Q: What does DFT (r2SCAN) give for Pd6 Pt2 W1 in C2/m?
A: The optical absorption per unit volume of a small spherical particle in water between 400 and 700 nm is 9.1 μm²/μm³ and the optical absorption per unit volume of a small spherical particle in water between 700 and 1350 nm is 2.7 μm²/μm³.

Q: What does DFT (r2SCAN) give for Ga3 Sc1 Ti3 in P6_3/m?
A: The R at λ = 450 nm is 55 %, the R at λ = 550 nm is 52 %, the R at λ = 633 nm is 53 % and the R at λ = 650 nm is 53 %.